2H-gallium antimonide by GGA-PBE => elastic stiffness coefficient c44 23.45 GPa, Voigt-Reuss-Hill Poisson ratio ν_VRH 0.237, Vickers hardness predicted by an empirical model 4.286 GPa, longitudinal sound velocity v_l (polycrystalline) 3.944 km/s, aggregate shear-wave velocity V_S 2.315 km/s, θ_D^el 245.8 K; vs measured: GaSb (F-43m): longitudinal speed of sound 4.3 km/s, transverse speed of sound 2.52 km/s; GaSb (sphalerite, F-43m): Poisson's ratio 0.3; GaSb (zincblende, F-43m): hardness 450 kgf/mm², Debye temperature 274 K (200 K, calorimetric)
9R-zinc sulphide by Stillinger-Weber (force field) => elastic stiffness coefficient c44 20.57 GPa
ordered MgSn0.5Si0.5O3 in R3 by rigid-ion Morse (force field) => elastic stiffness coefficient c44 51.61 GPa, Voigt-Reuss-Hill Poisson ratio ν_VRH 0.302, longitudinal sound velocity v_l (polycrystalline) 7.477 km/s, aggregate shear-wave velocity V_S 3.980 km/s, θ_D^el 608.2 K
Cs2AgPBr6 in P4/mmm by SevenNet-l3i5 (machine-learned potential) => elastic stiffness coefficient c44 8.27 GPa, Voigt-Reuss-Hill Poisson ratio ν_VRH 0.274, longitudinal sound velocity v_l (polycrystalline) 2.945 km/s, aggregate shear-wave velocity V_S 1.643 km/s, θ_D^el 169.6 K